Simulation summary

With hybrid DFT (HSE06), we obtain for a hydrogen–hydrogen defect pair (Hᵢ–Hᵢ) in θ-Al₂O₃ in C2/m, no. 12 (charge +1, spin 1/2, about C1 symmetry, nucleus: O with 3 Al at 1.77 to 1.87 Å, 2.19 Å from the atom with the most spin) (remark: this charge is never the stable one) a local p-channel spin population (PAW-sphere projection) of 0.036 electrons.